We ran LAK on r2SCAN geometries on a Zn atom (neighbours O at 1.94, 1.96, 1.99 and 2.11 Å; nearest metal Zn at 2.89 Å; 3.43 Å from the defect) at interstitial H (charge 0; as H on metal; nearest metals Zn at 1.7 Å, Zn at 1.7 Å, Ga at 2.9 Å, Zn at 3.0 Å and Zn at 3.1 Å) in amorphous Ga-Zn oxide (Ga:Zn = 1:5) (remark: a learned potential made the glass; the structure isn't a minimum in HSE06; this form is never the stable one in HSE06) and found that its net s spin on the atom (in its PAW sphere) is -0.002 electrons, its net p spin on the atom (in its PAW sphere) is -0.002 electrons and its net d spin on the atom (in its PAW sphere) is 0.009 electrons.
We ran HSE06-D3(BJ)//r2SCAN+rVV10 on the reaction SiH3CH3(g) → SiH2CH3* + H* (dissociative adsorption) at two neighbouring top atoms (bare Si and bare Si) on otherwise hydrogen-covered silicon (111) surface (1.15 nm² cell) (remark: not checked against measurements) and found that its adsorption energy before reaction (negative if bound) is -0.40 eV and its reaction energy (from the separated reactants to the product) is -2.68 eV.
We ran ωB97M-V//ωB97X-D3(BJ) on the gas-phase dissociative ionization e⁻ + Sb(NH2)3 → Sb(NH2)2⁺ + NH2 + 2 e⁻ (remark: not checked against measurements) and found that its thermochemical threshold energy at 0 K is 9.34 eV.
When one sulfur atom incorporated on the nickel sublattice of NiAl at 4.2 Å below the Al/Ni-terminated (110) face is calculated with rev-vdW-DF2, the height of S above the clean surface's top atoms is -4.20 Å, the displacement of S from the lattice site is 0.05 Å, the distance from S to the nearest Al is 2.51 Å, the distance from S to the nearest Ni is 2.92 Å, the Bader charge of S is -1.65 e and the largest displacement of a host atom is 0.14 Å.
We ran ωB97M-V//ωB97X-D3(BJ) on Cl⁺ elimination from CF₂ClBr⁺ in vacuum to yield CF₂Br (remark: not checked against measurements) and found that its dissociation energy at 0 K is 5.50 eV.
When the reaction Sc(acac)* → Sc(CH3C(O)CHC(CH2)O)* + H* on Sc/Si-terminated ScSi(010) (axes c < a < b) (acac: acetylacetonate) is calculated with rev-vdW-DF2 (remark: this method missed its lab check; the program warned about an electronic state; the barrier may be too low, as DFT didn't follow the whole path), the activation barrier from the adsorbed reactant is 0.80 eV.
We ran HSE06 + transition-state theory with a kT/h prefactor on a C3≡Si• dangling bond near the Al₂O₃/4H-SiC(0001) interface (0.8 Å into the 4H-SiC from interface 1, the Si face, (0001), of 4H-SiC against Al2O3, total charge 0, reaction: Si• + H2 → Si-H + H) (remark: one path at one site in one model; this method missed its lab check) and found that its log10 of the zero-point-corrected forward rate per second (at 125 °C) is 7.4 and its log10 of the zero-point-corrected forward rate per second (at 400 °C) is 9.9.
When an oxygen–tin divacancy in rutile stannic oxide (P4₂/mnm, no. 136) (charge -2, atom: Sn with 5 O at 1.93 to 2.10 Å, 2.3 Å from the defect) is calculated with PBEsol ΔSCF on r2SCAN geometries (remark: such values missed their lab check, which had only other elements), the core-level Sn 3d binding-energy shift (relative to the perfect crystal) is -0.41 eV.